r2SCAN+rVV10 gives BiCu3O2(SeO3)2Cl (Pmmn) a single-layer total magnetization of 3 μB per formula unit, a monolayer thickness between outermost atomic centers of 6.04 Å, a repeat distance per layer in the bulk of 7.19 Å and a shortest interlayer contact distance d_min of 2.74 Å.

r2SCAN+rVV10 predicts that BaSrIr (P2_1/m) has a single-layer total magnetization of 0.39 μB per formula unit, a monolayer thickness between outermost atomic centers of 5.50 Å, a repeat distance per layer in the bulk of 8.77 Å and a shortest interlayer contact distance d_min of 4.62 Å.